DFT results

RPBE ΔSCF on r²SCAN+rVV10 geometries run on clean NiSi(010) surface (indexed in Pnma with b as the shortest axis), surface Ni atom (bonded to 4 Si, and to O of the adsorbate; level with the adsorbate-free surface's top heavy atom) beside reacted O3 (split into O (on Si) and 2 × O (on Ni and Si)), surface coverage 0.89 nm⁻² (remark: its lab check passed, but had no case like this; the thin slab distorts; the surface is metastable, as it has a lower form; other products may be lower) finished: Ni 2p3/2 binding energy shift relative to the substrate peak = -1.16 eV
r²SCAN ΔSCF on r²SCAN+rVV10 geometries run on bare NiAl(110) surface, Ni atom (in C3NiO3; bonded to 3 C, and to 2 Ni and Al of the surface) of reacted Ni(CO)4 (split into C3NiO3 (on Al and Ni) and CO (on Ni)), surface coverage 1.08 nm⁻² (remark: not checked against measurements; other products may be lower; less sure for a transition metal in a compound) finished: ΔBE(Ni 2p3/2) vs. Ni bonded to 4 C in gas-phase Ni(CO)₄, after adding the work function Φ of the adsorbate-free surface = -3.22 eV, Ni 2p3/2 binding-energy shift excluding final-state relaxation, with the pre-adsorption surface work function added (reference: Ni bonded to 4 C in gas-phase Ni(CO)₄) = -0.87 eV, final-state (FS) term of the Ni 2p3/2 CLS (ref. Ni bound to 4 C in Ni(CO)₄ gas, adsorbate-free surface WF added) = -2.35 eV
RPBE ΔSCF on r²SCAN+rVV10 geometries run on gaseous bis(acetylacetonato)nickel (Ni(acac)2), Ni atom (bonded to 4 O), free gas-phase molecule (remark: its lab check passed, but lacked some of these elements; functionals disagree widely; less sure for a transition metal in a compound) finished: Ni 2p3/2 BE shift from Ni with 4 bonded C neighbors in Ni(CO)₄ vapor = -2.27 eV